DFT results

LDA gives a (001) slab of fcc Ru (15.2 Å thick) a DOS near EF (about ±0.2 eV) of 1.364 states/eV per atom.

PW91 predicts that Heusler LiPd2Ga (Fm-3m) has a DOS near EF (about ±0.2 eV) of 0.435 states/eV per atom and an average vF of 6.396 10⁵ m/s.

LDA predicts that rutile CrO2 (P42/mnm) has a DOS near EF (about ±0.2 eV) of 0.253 states/eV per atom, a DOS spin polarization near EF of 100 % and a maximum site-projected spin moment of 2.190 μB.

GGA-PBEsol gives a (100) slab of NaZn2Ga2 (I4/mmm) (4.0 Å thick) a DOS near EF (about ±0.2 eV) of 0.424 states/eV per atom.

r²SCAN predicts that a (110)-oriented film of FeCo (film thickness ~10 Å) has a DOS near EF (about ±0.2 eV) of 0.416 states/eV per atom, a DOS spin polarization near EF of -40.01 % and a maximum site-projected spin moment of 3.070 μB.

LDA gives the (0001) surface of MgNi4S6 (R-3) (16.0 Å film) a DOS near EF (about ±0.2 eV) of 0.678 states/eV per atom.

GGA-PBEsol predicts that a (110) film of RuZr (about 11 Å thick) has a DOS near EF (about ±0.2 eV) of 0.676 states/eV per atom.

GGA-PBE predicts that the (010) surface of ScNb2VB4 (Amm2) (5.0 Å film) has a DOS near EF (about ±0.2 eV) of 0.851 states/eV per atom.

LDA gives a 2D form of Janus PtSSe (P3m1) (layer count 4) (remark: doubtful) a DOS near EF (about ±0.2 eV) of 0.165 states/eV per atom.

LDA gives TiSi (Cmmm) a DOS near EF (about ±0.2 eV) of 0.568 states/eV per atom and an average vF of 4.414 10⁵ m/s.

GGA-PBE gives a (010) slab of PdNiGe2 (Pmn21) (16.7 Å thick) a DOS near EF (about ±0.2 eV) of 0.443 states/eV per atom.

GGA-PBE gives a (11-20) slab of Nb3VN4 (P-6m2) (4.4 Å thick) a DOS near EF (about ±0.2 eV) of 0.743 states/eV per atom.

RPBE predicts that a (001)-oriented film of ZrC (t ≈ 9 Å, outermost Zr atoms replaced with Nb) has a DOS near EF (about ±0.2 eV) of 0.210 states/eV per atom.

GGA-PBEsol gives a (0001) slab of RuIr (P-3m1) (8.6 Å thick) a DOS near EF (about ±0.2 eV) of 0.914 states/eV per atom.

WC gives TiVSi4 (F222) a DOS near EF (about ±0.2 eV) of 0.327 states/eV per atom.

GGA-PBE predicts that the (010) surface of FeCoB2 (Pmc21) (3.9 Å film) has a DOS near EF (about ±0.2 eV) of 0.960 states/eV per atom, a DOS spin polarization near EF of -72.25 % and a maximum site-projected spin moment of 2.372 μB.